Computed values

TM run on Zr4Ca3SrO12 (space group P-42m) finished: electron effective mass = 0.87 m0
B3LYP run on AlGa2N2P (space group Imm2), neutral Al monovacancy, 30 atoms/cell finished: computed width of the largest electronic gap close to E_F = 1.528 eV, computed energy gap between occupied and unoccupied states = 1.528 eV, total spin magnetic moment of the cell = 1 μ_B, highest spin moment of any atom = 0.284 μ_B
PBEsol run on Hg2ZnSe3 (space group P3m1), (11-20) surface, 6.3 Å film finished: electron affinity (EA) = 4.43 eV
HSE06 run on Ga12Mg (space group Im-3), (001) surface plane, film thickness 11.6 Å (remark: doubtful: it includes the strain energy of another functional's geometry) finished: surface energy σ = 0.52 J m-2
SOGGA run on Ni2Pt2Co (space group R3m), neutral interstitial O atom, 35 atoms/cell finished: electronic density of states near the Fermi level (within about 0.4 eV) = 1.370 states/eV per atom, electron spin polarization in an energy window around E_F = -50.76 %, total spin magnetic moment of the cell = 25.22 μ_B, highest spin moment of any atom = 1.900 μ_B
PBEsol run on NiIr5La8 (space group I-4), neutral Ir monovacancy (site 1 of 2), 28 atoms per supercell, pure elements as reference finished: energy of formation = 0.92 eV
MACE-MPA-0 (machine-learned potential) run on Al2Ag5 (space group R-3m) (remark: without LO-TO splitting) finished: highest optical phonon frequency at Γ = 226 cm-1
HSE06 run on Co2SrGeN (space group Cmcm), (100) surface plane, film thickness 7.8 Å finished: computed bandgap energy = 0.00 eV
PBEsol run on PbSe (space group P63/mmc), (11-20) surface, 8.4 Å film finished: electron affinity (EA) = 3.81 eV; vs measured: PbSe (Fm-3m): electron affinity = 4.2 eV
r2SCAN run on Zn2HgMg2Se5 (space group I-4m2) finished: ΔE_f = -0.96 eV atom⁻¹
HSE06 run on ZnPd3Sr2Si4 (space group C222), substitutional Cu impurity at the Pd site (4-fold site), 1/9 substitution finished: substitution energy = 1.21 eV
r2SCAN run on Cr2SrBa2O8 (space group R3m) finished: lattice parameter along the a axis = 5.680 Å, c lattice constant = 20.96 Å